DFT results

With hybrid DFT (HSE06), we obtain for hydrogen at an interstitial site near the junction of orthorhombic-phase Hf₀.₅Zr₀.₅O₂(100) and amorphous SiO₂ (on the a-SiO₂ side, 1.4 Å from interface 2, bonds: 1 O at charge +1, 1 Hf and 1 Zr at charge -1) (remark: one site in one model; shallow levels aren't counted; its depth differs with its charge) a stable charge state with the Fermi level at the VBM of orthorhombic Hf₀.₅Zr₀.₅O₂ of 1 e and a thermodynamically stable charge state at EF = E_CBM of orthorhombic Hf₀.₅Zr₀.₅O₂ of -1 e.